Ti₂Si₂O₇ (C2/m) was studied in DFT (LDA), where its net magnetic moment μ equals 0.10 Bohr magnetons per atom.
GaAgZr (Amm2) was studied in HSE12s, where its D(E) averaged from about 0.4 eV below to about 0.4 eV above EF equals 0.501 states/eV per atom.
Ca2CuGa (Fm-3m) was studied in DFT-PBEsol, where its volume equals 22.5 Å^3/atom.
FeAg₂SiS₄ (Fmm2) was studied in Hartree-Fock, where its net magnetic moment μ equals 0.00 Bohr magnetons per atom.